First-principles data

According to optB88-vdW//rev-vdW-DF2, atomically adsorbed oxygen on CO-covered RuAl(100) (Al-terminated, initial CO coverage 11.2/nm²) (supercell area of 1.07 nm²) (remark: the same calculation in rev-vdW-DF2 missed its lab check on clean surfaces; the layer rearranges into a higher form than its reference, and a lower one may exist) has a formation energy relative to H2O(g) and H2(g) of -0.01 eV and a ΔE_ads relative to the clean surface (positive = weaker adsorption) of 1.29 eV.

According to RPBE//rev-vdW-DF2, atomic H adsorbed on Al/Cu-terminated η2-CuAl(001) (axes b < c < a) (remark: the same calculation in rev-vdW-DF2 missed its lab check) has a reaction energy of formation from gaseous H2 of -0.12 eV.

At the HSE06 level, interstitial oxygen near the interface between amorphous HfO2 and the underlying amorphous Al2O3 (0.1 Å into the amorphous Al2O3 from interface 2, bonded to 1 Al + 2 Hf + 1 O at charge 0, bonded to 1 Al + 2 Hf at charge -2, Fermi level at the VBM of amorphous HfO2, against O2 molecules) (remark: one site in one model; not converged with the cell's size; not checked against measurements) shows a formation energy of the defect with charge q = 0 of 0.90 eV and a formation energy of the defect with charge q = -1 of 2.88 eV.

At the r2SCAN level, oxygen interstitial (O_i) in a-In-Ga-Zn-O with In:Ga:Zn = 4:1:1 (at a site where it rests at charge 0 as a peroxide ion, with O bonded to Zn at 2.08 Å, In at 2.16 Å, and O bonded to In at 2.18 Å, In at 2.31 Å, Zn at 2.36 Å, Fermi level at the conduction band minimum, against ½O2) (remark: a learned potential made the glass; not checked against measurements, and a related check on crystals missed; one site in one model) shows a formation energy at charge -2 of -0.45 eV.

At the optB88-vdW//rev-vdW-DF2 level, HfCp2Cl adsorbed on Hf/N-terminated HfN(100) (remark: the same calculation in rev-vdW-DF2 missed its lab check) shows a formation energy referenced to solid Hf and gas-phase CH4, HCl and H2 of 6.04 eV.

According to HSE06, Al-site Zn near the a-Al2O3/a-InGaZn4O7 interface (5.1 Å into the amorphous Al2O3 from interface 2, at a site bonded to 5 O, Fermi level at the VBM of amorphous InGaZn4O7, against hcp Zn and fcc Al) (remark: one site in one model; includes a wider rearrangement of the stack; not converged with the cell's size; a hybrid's energy for a metal is a doubtful reference; not checked against measurements) has a formation energy of the defect with charge q = +1 of 3.65 eV.

According to HISS, interstitial Cl in a-InGaZnO4 at a reduced density of 4.75 g/cm³ (site where it relaxes to chloride at q = -1, with a Cl–Zn bond of 2.42 Å and a Cl–In bond of 2.66 Å, Fermi level at the CBM, referenced to ½Cl2) (remark: a learned potential made the glass; not checked against measurements; one site in one model; includes a lasting rearrangement of the glass) has a formation energy at charge -1 of -2.12 eV.

At the r²SCAN+rVV10//rev-vdW-DF2 level, Ti(CH3CH(CH2)O)(CH3CH(CH3)O)3 adsorbed on Si/Ti-terminated Ti5Si3(0001) (remark: the same calculation in rev-vdW-DF2 missed its lab check; run without spin, with rev-vdW-DF2's change with spin added; the program warned about an electronic state) shows a formation energy referenced to solid Ti and gas-phase CH4, H2O and H2 of 1.14 eV.

At the optB88-vdW//rev-vdW-DF2 level, CH2OH adsorbed on Ir(211) precovered with 1.6 (EtCp) per nm² (1.82 nm² cell) (remark: the same calculation in rev-vdW-DF2 missed its lab check on clean surfaces) shows a formation energy w.r.t. CH4(g) + H2O(g) + H2(g) of 0.42 eV.

According to r²SCAN+rVV10//rev-vdW-DF2, CCCHCCF2 on θ-CuAl2(101), Al/Cu termination (remark: the same calculation in rev-vdW-DF2 missed its lab check) has a formation energy w.r.t. CH4(g) + HF(g) + H2(g) of 9.40 eV.

According to HISS, interstitial oxygen close to the interface of SiO2 with the (001) face of silicon (model 3) (6.7 Å into the Si from interface 2, bonded to 2 Si at charge 0, Fermi level at the VBM of Si, against O2 molecules) (remark: one site in one model; not converged with the cell's size; not checked against measurements) has a formation energy of the defect with charge q = 0 of -3.02 eV.

According to HSE06, O_i near the m-HfO2(001)/a-SiO2 interface (0.1 Å into the monoclinic HfO2 from interface 1, bonded to 1 O at charge +2, bonded to 2 Si at charge -2, Fermi level at the VBM of monoclinic HfO2, against O2 molecules) (remark: one site in one model; includes a wider rearrangement of the stack; the defect moves or rebonds away from this site; not converged with the cell's size; not checked against measurements) has a formation energy of the defect with charge q = 0 of 1.21 eV.

At the rev-vdW-DF2 level, an adsorbed N atom on the Si-terminated NbSi2(10-12) surface precovered with 3.9 Cl atoms/nm² (supercell area of 1.53 nm²) (remark: this method missed its lab check on clean surfaces) shows a formation energy relative to NH3(g) and H2(g) of -0.50 eV.

According to r²SCAN+rVV10//rev-vdW-DF2, Al(CH2CHCH2) adsorbed on Al-terminated NiAl(100) (remark: the same calculation in rev-vdW-DF2 missed its lab check; some starts fell apart, so it may be short-lived) has a formation energy relative to Al(s), CH4(g) and H2(g) of 1.93 eV.

At the optB88-vdW//rev-vdW-DF2 level, atomic C adsorbed on Ru/Si-terminated CsCl-type RuSi(110) precovered with 12.3 Si per nm² (0.97 nm² cell) (remark: the same calculation in rev-vdW-DF2 missed its lab check on clean surfaces) shows a formation energy relative to CH4(g) and H2(g) of 1.85 eV and a ΔE_ads relative to the clean surface (positive = weaker adsorption) of -0.34 eV.

According to r2SCAN, interstitial H near the interface of SiO2 on the polar faces of Al0.25Ga0.75N (Al0.25Ga0.75N(000-1) N-face/amorphous SiO2, interface 2, 2.4 Å into the SiO2, bonds to 1 O (q = +1), to 1 Ga (q = -1), EF at EV of Al0.25Ga0.75N, chemical potential from H2 molecules) (remark: one site in one model; its depth differs with its charge; not checked against measurements) has a formation energy of the defect with charge q = -1 of 3.04 eV.

According to HSE06, an O vacancy defect near the interface of an amorphous SiO2 film with a β-Ga2O3(-201) substrate (1.0 Å into the β-Ga2O3 from interface 1, at a site bonded to 3 Ga + 1 Si, Fermi level at the VBM of β-Ga2O3, against O2 molecules) (remark: one site in one model; not converged with the cell's size; not checked against measurements) has a formation energy of the defect with charge q = +2 of -1.36 eV.

At the HSE06 level, the N dopant at the O site of amorphous In-Ga-O with cation ratio In:Ga = 1:5 (at an O site with original Ga–O bond lengths of 1.84, 1.91 and 1.95 Å, EF at the CBM, referenced to ½N2 and ½O2) (remark: a learned potential made the glass; not checked against measurements, and a related check on crystals missed; one site in one model) shows a formation energy at charge +1 of 5.84 eV and a formation energy at charge -1 of 3.18 eV.

At the HSE06 level, interstitial C near the interface between nitrided SiO2 and the polar faces of 4H-SiC (5.6 Å into the amorphous SiO2 from interface 2, the C face, (000-1), of 4H-SiC against nitrided SiO2, bonded to 2 O + 1 Si at charge +2, bonded to 1 O + 2 Si at charge -2, Fermi level at the VBM of 4H-SiC, against graphite) (remark: one site in one model; includes a wider rearrangement of the stack; its rebonding leaves an atom further out short of a bond; involves a charge that breaks a bond of the interface's own; the defect moves or rebonds away from this site; not converged with the cell's size; not checked against measurements) shows a formation energy of the defect with charge q = -1 of 6.92 eV.

At the r2SCAN level, O_i near the interfaces of Hf0.5Zr0.5O2 with a SiO2 interlayer on Si(001) (2.8 Å into the amorphous Hf0.5Zr0.5O2 from interface 2, the first interface of SiO2 with Hf0.5Zr0.5O2, bonded to 2 Hf + 1 Zr at charge -2, Fermi level at the VBM of Si, against O2 molecules) (remark: one site in one model; the defect moves or rebonds away from this site; not checked against measurements) shows a formation energy of the defect with charge q = -2 of -3.13 eV.

According to r2SCAN, a near-interface interstitial H atom in the pseudomorphic In0.5Ga0.5P-on-GaAs(001) stack (0.4 Å into the GaAs from interface 1, bonded to 1 P at charge +1, bonded to 1 Ga at charge -1, Fermi level at the VBM of GaAs, against H2 molecules) (remark: one site in one model; its depth differs with its charge; not checked against measurements) has a formation energy of the defect with charge q = -1 of 2.04 eV.

At the HSE06 level, F on O's site in amorphous In-Ga-Zn oxide (In:Ga:Zn = 2:2:1) (at an O site originally bonded to Zn at 1.98 Å, Zn at 1.99 Å, In at 2.13 Å, In at 2.33 Å, Fermi level at the conduction band minimum, against ½F2 and ½O2) (remark: a learned potential made the glass; not checked against measurements; one site in one model; includes a lasting rearrangement of the glass) shows a formation energy at charge +1 of -0.86 eV.

According to r2SCAN, an Al vacancy near the pseudomorphic Al0.25Ga0.75N/GaN(0001) interface (3.5 Å into the Al0.25Ga0.75N from interface 2, the N face, (000-1), of GaN against Al0.25Ga0.75N, at a site bonded to 4 N, Fermi level at the VBM of GaN, against fcc Al) (remark: one site in one model; a broken-symmetry spin state; not checked against measurements) has a formation energy of the defect with charge q = +1 of 9.37 eV.

At the r²SCAN+rVV10//rev-vdW-DF2 level, cyclo[C(CH3)(O)CHCCHCH] adsorbed on Rh(100) (remark: the same calculation in rev-vdW-DF2 missed its lab check) shows a formation energy w.r.t. CH4(g) + H2O(g) + H2(g) of 6.04 eV.